Computed values

loss of SiHCl2 from Si2HCl5 to give SiCl3 in the gas phase, parent molecule: pentachlorodisilane by r2SCAN-D4//ωB97X-D3(BJ) (remark: not checked against measurements) → bond dissociation energy at 0 K 2.98 eV
gas-phase dissociation Ti(NEtMe)3 → Ti(NEtMe)2 + NEtMe by ωB97M-V//ωB97X-D3(BJ) (remark: not checked against measurements) → bond dissociation energy at 0 K 3.51 eV
HfF2(OH)2 → HfF(OH)2 + F (gas phase) by ωB97M-V//ωB97X-D3(BJ) (remark: not checked against measurements) → bond dissociation energy at 0 K 6.95 eV
CClBr3 → CClBr2 + Br (gas phase) by B2GP-PLYP-D3(BJ)//ωB97X-D3(BJ) (remark: not checked against measurements) → bond dissociation energy at 0 K 2.23 eV
the gas-phase dissociation Ni(EtCp)H → NiH + EtCp by PBE0-D3(BJ)//ωB97X-D3(BJ) (remark: not checked against measurements) → bond dissociation energy at 0 K 2.76 eV
CH2SH → HSCH + H (gas phase), parent molecule: sulfanylmethyl radical by ωB97M-V//ωB97X-D3(BJ) (remark: not checked against measurements) → bond dissociation energy at 0 K 3.71 eV
the gas-phase dissociation Hnacnac → nacnac + H, parent molecule: N,N'-dimethyl-2,4-pentanediimine (enamine), nacnac: the neutral radical of the N,N'-dimethyl-2,4-pentanediiminato ligand by B2GP-PLYP-D3(BJ)//ωB97X-D3(BJ) (remark: not checked against measurements; spin-contaminated) → bond dissociation energy at 0 K 3.96 eV
gas-phase dissociation SnMe3(vinyl) → SnMe3 + C2H3 by r2SCAN-D4//ωB97X-D3(BJ) (remark: not checked against measurements) → bond dissociation energy at 0 K 3.01 eV
gas-phase dissociation SiEt(OMe) → Si(OMe) + C2H5 by PBE0-D3(BJ)//ωB97X-D3(BJ) (remark: not checked against measurements) → bond dissociation energy at 0 K 2.83 eV
InH2(OH) → InH(OH) + H (gas phase) by PBE0-D3(BJ)//ωB97X-D3(BJ) (remark: not checked against measurements) → bond dissociation energy at 0 K 2.80 eV
the gas-phase dissociation WF5Cl → WF5 + Cl by CCSD(T)//ωB97X-D3(BJ) (remark: not checked against measurements; some of this molecule's thresholds have a large triples correction) → bond dissociation energy at 0 K 3.21 eV
H atom loss from gas-phase CF3CH=CHF to form CF3CHCF, parent molecule: (E)-1,3,3,3-tetrafluoropropene by CCSD(T)//ωB97X-D3(BJ) (remark: not checked against measurements) → bond dissociation energy at 0 K 4.86 eV
gas-phase dissociation SiMe3(OH) → SiMe2(OH) + CH3 by CCSD(T)//ωB97X-D3(BJ) (remark: not checked against measurements) → bond dissociation energy at 0 K 3.98 eV
gas-phase dissociation CrO2Me2 → Cr(O)Me2 + O by ωB97M-V//ωB97X-D3(BJ) (remark: not checked against measurements; unsure, as CCSD(T) disagrees; the double hybrid and the other functionals disagree) → bond dissociation energy at 0 K 4.61 eV
CoF2(OH) → CoF(OH) + F (gas phase) by r2SCAN-D4//ωB97X-D3(BJ) (remark: not checked against measurements) → bond dissociation energy at 0 K 3.73 eV
the gas-phase dissociation SiBr(OMe)2 → SiBr(OMe) + OCH3 by r2SCAN-D4//ωB97X-D3(BJ) (remark: not checked against measurements) → bond dissociation energy at 0 K 2.94 eV
gas-phase dissociation Ru(dmpd)2 → Ru(dmpd) + dmpd, dmpd: 2,4-dimethylpentadienyl by r2SCAN-D4//ωB97X-D3(BJ) (remark: not checked against measurements) → bond dissociation energy at 0 K 4.57 eV
gas-phase dissociation Ru(EtCp)Me → RuMe + EtCp by PBE0-D3(BJ)//ωB97X-D3(BJ) (remark: not checked against measurements) → bond dissociation energy at 0 K 3.75 eV
gas-phase dissociation CuMe → Cu + CH3 by PBE0-D3(BJ)//ωB97X-D3(BJ) (remark: not checked against measurements) → bond dissociation energy at 0 K 2.30 eV
the gas-phase dissociation ZrCl4(AsH3) → ZrCl4 + AsH3 by PBE0-D3(BJ)//ωB97X-D3(BJ) (remark: not checked against measurements) → bond dissociation energy at 0 K 0.33 eV
the gas-phase dissociation LaH(vinyl)2 → La(vinyl)2 + H by r2SCAN-D4//ωB97X-D3(BJ) (remark: not checked against measurements) → bond dissociation energy at 0 K 2.85 eV
gas-phase dissociation CH2FCH=CH2 → C2H3 + CH2F, parent molecule: 3-fluoropropene by PBE0-D3(BJ)//ωB97X-D3(BJ) (remark: not checked against measurements) → bond dissociation energy at 0 K 4.22 eV
the gas-phase dissociation C2F5Br → CF2Br + CF3, parent molecule: bromopentafluoroethane by PBE0-D3(BJ)//ωB97X-D3(BJ) (remark: not checked against measurements) → bond dissociation energy at 0 K 3.67 eV
ReO2(OH) → ReO(OH) + O (gas phase) by CCSD(T)//ωB97X-D3(BJ) (remark: not checked against measurements; some of this molecule's thresholds have a large triples correction) → bond dissociation energy at 0 K 6.99 eV